At the LAK level, Sc2ZrPd in P4/mmm (+1% biaxial strain in the (001) plane) shows a Fermi-surface average of vF of 3.108 10⁵ m/s. According to rev-vdW-DF2, Zr2N2BrI in Pmm2 (remark: doubtful) has a hole effective mass mh* harmonically averaged over directions of 0.441 m_0. At the LDA level, Au3 Ge1 in I4/mmm shows a DOS near EF (about ±0.2 eV) of 0.264 states/eV per atom, a Fermi-surface average of vF of 8.723 10⁵ m/s and a structural energy difference relative to the Pmmn form of 9.77 meV atom⁻¹. At the PET-MAD-S 1.6 (machine-learned potential) level, Cd3 Hg1 S1 Se3 in P3m1 (remark: without LO-TO splitting) shows a highest phonon wavenumber at q = 0 (without LO–TO splitting) of 260 cm⁻¹. At the HSE06+D3(BJ) level, TeSe2 in P-3m1 (remark: doubtful: the gap is so narrow that the bands may be crossed or inverted) shows a computed band gap of 0.09 eV. At the revTPSS level, Ba5 O1 Sb2 Se1 in P4/mmm shows a computed direct band gap of 0.632 eV. At the PET-OMat-S (machine-learned potential) level, CoRuNi2Si4 in P4mm shows a mean atomic volume of 12.0 Å³ per atom. At the GLLB-SC level, Cd1 Mg1 Se2 in P-4m2 shows an effective mass of electrons of 0.18 m_0. At the vdW-DF-cx level, HgAlSbSe in R3m shows a ΔEf of -0.28 eV per atom. According to r2SCAN, Au4 Ba1 Si4 Sr3 in C2/m has a volumetric mass density of 7.119 g/cm3, a mean distance to the closest neighbouring atom of 2.778 Å, a length of lattice vector a of 20.46 Å, a b-axis lattice constant of 4.298 Å, a unit cell dimension c of 7.398 Å and a conventional-cell β of 111.2 deg. According to HSE06, Ag3CuS2 in I41/a (-1.6% biaxial strain in the (001) plane) has a computed direct band gap of 1.881 eV and an optical transition energy (median) of 4.904 eV. In experiments on unstrained Ag3CuS2 (tetragonal, I41/amd), the band gap is 1.05 eV (298 K, direct, approximate value). At the HSE06 level, As4 Cs1 N3 O6 in P6/mmm (applied [1-100]–[11-20] shear of +5.4%) shows an effective mass of electrons of 0.45 m_0.